DFT results

harmonic transition-state theory on RPBE//rev-vdW-DF2 gives Mo(C₆H₆)(CO)₂* dissociation into Mo(CO)₂* and C₆H₆* on Mo(110) (remark: a much lower path may exist; DFT didn't follow the whole path) a log10(kf/s⁻¹) at 200 °C of -16.4, a log10(kf/s⁻¹) at 300 °C of -11.3, a log10(kf/s⁻¹) at 400 °C of -7.6 and a log10(k_rev/s⁻¹) at 300 °C, per site at unit coverages of -10.8.
harmonic transition-state theory on rev-vdW-DF2 gives ligand dissociation Ru(CH₂C(CH)CH₂)(C₆H₆)* → Ru(C₆H₆)* + CH₂C(CH)CH₂* on the (0001) facet of Ru (remark: this method missed its lab check on barriers) a log10(kf/s⁻¹) at 200 °C of 9.6, a log10(kf/s⁻¹) at 300 °C of 10.2, a log10(kf/s⁻¹) at 400 °C of 10.6 and a log10(k_rev/s⁻¹) at 300 °C, per site at unit coverages of 9.6.